Calculated properties

Crystal  Symmetry  Case  Theory  Remark  Result  lab value
Sm2Ta2O7Cl2  C2/m  (100) surface plane, top layer Cl (out of OCl), then Sm, O (out of OCl) and O  r2SCAN meta-GGA  -  surface energy 0.8 J/m²  -
Sn3Ge  P-4m2  isolated Zr solute atom  r2SCAN meta-GGA  it replaces Sn  heat of solution at saturation 2.93 eV; change of volume 1.0 Å³ per solute atom  -
Bi2O2Se  C2/c  (11-1) surface plane, top layer Se, then BiO, from the bulk band edges  r2SCAN+rVV10  -  ionization potential 5.1 eV  Bi2O2Se (I4/mmm): ionisation energy 5.1 eV (n-type, valence band level)
γ-Ba4Ta2O9  P6_3/m  (0001) surface plane, top layer half a layer of Ba, then 3 O, from the bulk band edges  HSE06 hybrid DFT  -  ionization potential 4.3 eV  -
AgCuCdSiTe4  I-4  (001) surface plane, top layer half a layer of AgCu, then 2 Te, from the bulk band edges  r2SCAN+rVV10  -  electron affinity 4.0 eV  -
Ge2TeSe  Pm  Se on Te's site, in the growth that favours it most  r2SCAN+rVV10 with HSE06 band edges  -  formation energy with Fermi level in mid gap 0.04 eV  -
SrMn2(PO4)2  P-1  (100) surface plane, top layer Sr, then Mn, from the bulk band edges  HSE06 hybrid DFT  -  electron affinity 1.1 eV  -
YBiO4  P2/c  Bi_i  HSE06 hybrid DFT  -  transition level above valence band (+5/+3) 1.24 eV; transition level below conduction band (+5/+3) 0.92 eV; transition level above valence band (+3/+1) 1.91 eV; transition level below conduction band (+3/+1) 0.25 eV  -
orthorhombic Co2Si  -  isolated Pd solute atom  r2SCAN meta-GGA  it replaces Co  heat of solution at saturation 0.69 eV; change of volume 6.0 Å³ per solute atom  -
C6H3N2SBr  P-1  Va_S, μ_i fixed by the host's decomposition phases  r2SCAN+rVV10 with HSE06 band edges  -  formation energy with Fermi level at valence band top (charge 0) 2.61 eV; formation energy with Fermi level at valence band top (charge -1) 5.89 eV  -
FeSn(PO4)2  P21/m  (10-1) surface, ending in 2 O over SnO, from the bulk band edges  r2SCAN+U  -  ionization potential 6.3 eV  -
Sr2CoSi2O7  P-42_1m  (100) surface plane, top layer O, then Sr  r2SCAN+U  -  theoretical gap at face 2.86 eV  -
GaPoBr  P2_1/c  H_i  HSE06 hybrid DFT  -  transition level above valence band (+1/-1) 1.22 eV; transition level below conduction band (+1/-1) 0.97 eV  -
Cu2MgSiTeSe3  Cm  Va_Cu, growth conditions giving the lowest defect formation energy  r2SCAN with HSE06 band edges  -  formation energy with Fermi level at valence band top (charge 0) 0.81 eV; formation energy with Fermi level at valence band top (charge -1) 0.89 eV  -
sulvanite Cu3VS4  -  (100) surface plane, top layer half a layer of Cu, then 2 S  r2SCAN meta-GGA  -  theoretical gap at face 0.94 eV  -
HfNbO4  I41md  (110) surface, ending in 2 O over HfNb  r2SCAN meta-GGA  -  surface energy 1.2 J/m²  -